| formula | case | theory | remark | result |
|---|---|---|---|---|
| amorphous Ga-Zn mixed oxide with a molar Ga-to-Zn ratio of 5:1 | Ga atom (bonded to 4 O; 2.70 Å from the defect) at an O vacancy holding one H (charge -1; as H on metal; the missing O was bonded to 3 Ga; nearest metals Ga at 1.8 Å, Ga at 1.8 Å, Ga at 1.9 Å, Zn at 3.6 Å and Ga at 3.6 Å) | r²SCAN | such values missed their lab check; a learned potential made the glass; metals trap two of the electrons | quadrupole coupling C_Q of ⁷¹Ga 19.5 MHz; field-gradient asymmetry η 0.05 |
| amorphous In-Ga oxide (In:Ga = 1:5) | Ga atom (bonded to 4 O; to 5 O without the defect; 3.10 Å from the defect) at interstitial H (charge -1; as a hydroxyl; nearest metals Ga at 2.3 Å, Ga at 2.6 Å, In at 2.7 Å, Ga at 2.8 Å and Ga at 3.1 Å) | HSE06 on r²SCAN geometries | such values missed their lab check; a learned potential made the glass; metals trap two of the electrons, and in HSE06 such forms are almost never as stable as charge +1 | quadrupole coupling C_Q of ⁷¹Ga 18.9 MHz |